NaFeAs2O7 [C2] / r2SCAN+U / hole mass (at 22° from [101]): 7.4 m_e / hole mass (along b): 12 m_e / hole mass (along [10−1]): 14 m_e
orthorhombic KLaF4 [No. 62] / r2SCAN meta-GGA / hole mass (along b): 14 m_e / hole mass (along c): 19 m_e / hole mass (along a): 23 m_e
rhombohedral NaNpI6 [No. 148] / r2SCAN+rVV10 / hole mass (in the ab plane): 11 m_e / hole mass (along c): 6.9 m_e
orthorhombic Rb3TaTe2S2 [No. 42] / r2SCAN+rVV10 / hole mass (along b): 0.62 m_e / hole mass (along c): 1.0 m_e / hole mass (along a): 16 m_e
rhombohedral Tb7MnI12 [No. 148] / r2SCAN+rVV10 / hole mass (in the ab plane): 3.2 m_e / hole mass (along c): 4.0 m_e
Sn3F8 [P21/c] / r2SCAN+rVV10 / hole mass (at 22° from the normal to the ab plane): 1.9 m_e / hole mass (along b): 4.0 m_e / hole mass (at 22° from a): 9.6 m_e
monoclinic CrBrF6 [No. 4] / r2SCAN+rVV10 / hole mass (along b): 8.8 m_e / hole mass (along a): 20 m_e
monoclinic AcCoNbO6 [No. 5] / r2SCAN+U / hole mass (at 17° from c): 3.0 m_e / hole mass (along b): 4.2 m_e / hole mass (at 17° from the normal to the bc plane): 5.6 m_e
LiPaSnS4 [Imma] / r2SCAN+rVV10 / hole mass (along c): 0.56 m_e / hole mass (along a): 1.1 m_e / hole mass (along b): 2.4 m_e
NaMg(SO4)F [C2/c] / r2SCAN meta-GGA / hole mass (at 21° from the normal to the bc plane): 5.1 m_e / hole mass (along b): 12 m_e / hole mass (at 21° from c): 24 m_e
BaVOF5 [Pbcm] / r2SCAN meta-GGA / hole mass (along c): 4.0 m_e / hole mass (along a): 22 m_e / hole mass (along b): 26 m_e
trigonal Sr3MgSb2O9 [No. 164] / r2SCAN meta-GGA / hole mass (in the ab plane): 1.8 m_e / hole mass (along c): 2.1 m_e
rhombohedral Ba4PbCl10 [No. 166] / r2SCAN+rVV10 / hole mass (in the ab plane): 3.6 m_e
InGaF6 [R-3] / r2SCAN meta-GGA / hole mass (in the ab plane): 6.8 m_e / hole mass (along c): 7.2 m_e
CsInBiH [P3m1] / r2SCAN+rVV10 / hole mass (in the ab plane): 0.28 m_e / hole mass (along c): 7.4 m_e
rhombohedral Zn2InSbO6 [No. 146] / r2SCAN meta-GGA / hole mass (in the ab plane): 3.3 m_e / hole mass (along c): 8.5 m_e
Ga2TiO5 [Cmcm] / r2SCAN meta-GGA / hole mass (along c): 1.1 m_e / hole mass (along a): 1.3 m_e / hole mass (along b): 3.2 m_e
orthorhombic FrAmI3 [No. 63] / r2SCAN+rVV10 / hole mass (along a): 2.6 m_e / hole mass (along c): 5.2 m_e / hole mass (along b): 25 m_e
trigonal NaBiMnCl6 [No. 163] / r2SCAN+U+rVV10 / hole mass (in the ab plane): 26 m_e / hole mass (along c): 25 m_e
triclinic CsIn2PuI6 [No. 1] / r2SCAN+rVV10 / hole mass (at 8° from [01−1]): 0.41 m_e / hole mass (at 19° from [111]): 1.1 m_e / hole mass (at 12° from [1−1−1]): 1.8 m_e
rhombohedral BaMoCl6 [No. 148] / r2SCAN+U+rVV10 / hole mass (in the ab plane): 2.2 m_e / hole mass (along c): 4.3 m_e
Rb3BiCd2O6 [C2/m] / r2SCAN meta-GGA / hole mass (at 13° from a): 2.0 m_e / hole mass (along b): 5.4 m_e / hole mass (at 13° from the normal to the ab plane): 6.5 m_e
monoclinic Cu2ZrSe2S [No. 12] / r2SCAN meta-GGA / hole mass (along b): 0.45 m_e / hole mass (at 18° from [101]): 2.0 m_e / hole mass (at 33° from c): 12 m_e
Ac2NSBr [C2/m] / r2SCAN+rVV10 / hole mass (along b): 0.76 m_e / hole mass (at 3° from a): 10 m_e
rhombohedral PtS2 [No. 166] / r2SCAN+rVV10 / hole mass (in the ab plane): 1.0 m_e / hole mass (along c): 2.1 m_e
rhombohedral Sr2AuP [No. 166] / r2SCAN+rVV10 / hole mass (in the ab plane): 3.7 m_e / hole mass (along c): 3.2 m_e
C17H11N3O3 [P21] / r2SCAN+rVV10 / hole mass (at 16° from c): 16 m_e / hole mass (at 16° from the normal to the bc plane): 31 m_e
monoclinic NaTl2USe4 [No. 10] / r2SCAN+rVV10 / hole mass (at 3° from the normal to the ab plane): 0.51 m_e / hole mass (along b): 2.1 m_e / hole mass (at 3° from a): 4.4 m_e
tetragonal Cs4TiS4 [No. 137] / r2SCAN+rVV10 / hole mass (in the ab plane): 2.4 m_e / hole mass (along c): 1.9 m_e
monoclinic YCrBr6 [No. 5] / r2SCAN+U+rVV10 / hole mass (at 2° from [101]): 1.1 m_e / hole mass (along b): 4.3 m_e / hole mass (along [10−1]): 24 m_e
AuGaO2 [R-3m] / r2SCAN meta-GGA / hole mass (in the ab plane): 0.35 m_e / hole mass (along c): 1.3 m_e
monoclinic C19H10ClNO4 [No. 9] / r2SCAN+rVV10 / hole mass (at 8° from c): 1.4 m_e / hole mass (at 8° from the normal to the bc plane): 14 m_e / hole mass (along b): 17 m_e